Simulation summary

Crystal; Space group; System; Functional; Remark; Result
Mg4SiGeO8; F-43m; -; DFT-PBEsol; -; "mean clamped-ion dielectric constant 3.211; static refractive index n(0) averaged over directions 1.792; signed birefringence (n_ε − n_ω) 0.000"
Zr2WSi2 (zirconium tungsten silicide); P4/mbm; (100) surface plane, 6.7 Å thick; r2SCAN+SOC; -; surface energy 2.67 J m⁻²
HgZnS2 (mercury zinc sulfide); Cm; -; r2SCAN+SOC; -; CBM effective mass 0.11 m_0
CaAl2Si2; P63/mmc; As substituting for Si, 1 in 12; SevenNet-l3i5 (machine-learned potential); -; substitution energy E_sub -0.91 eV
BaMnFeAs2 (barium manganese iron arsenide); I-4m2; -; WC; doubtful: it includes the strain energy of another functional's geometry; formation energy per atom -0.49 eV/atom
Zr-Co-Pt-Al compound Zr3Co2PtAl3; P-62m; -; DFT-PBEsol; without LO-TO splitting; highest-frequency Γ mode without LO–TO splitting 369 cm^-1
ScIn2Ga3N6; P3m1; C substituting for N (next to 3 Ga and 1 Sc), 1 in 24; DFT-r2SCAN; -; "unit-cell parameter a 3.371 angstrom; c lattice constant 16.26 angstrom; mean dopant–neighbour distance over the 4 closest atoms 2.080 angstrom; relative change in mean atomic volume 0.452 %"
WTiC2 (tungsten titanium carbide); P31m; -; DFT-r2SCAN; -; "unit-cell parameter a 5.195 angstrom; c lattice constant 5.777 angstrom; mass density 9.434 g/cc; ⟨d_NN⟩ 2.084 angstrom; minimum interatomic distance 2.004 angstrom"